Computed values

rVV10 gives In4Se5S [Cm] (+1.2% uniaxial strain along [010]) (remark: without LO-TO splitting) a highest Γ-point phonon frequency of 260 cm⁻¹.